DFT results

FeGa2SnO6 (space group P1, No. 1) was studied in r2SCAN+U, where its elastic constant C45 equals -5.3 GPa, its elastic constant C46 equals -6.0 GPa and its elastic constant C56 equals 11.9 GPa.

Sr2NiRuO6 (space group I4/m, No. 87) was studied in r2SCAN+U, where its color coordinate L* equals 66, its color coordinate a* equals -5, its colour coordinate b* equals -3 and its chroma (C*ab) equals 6.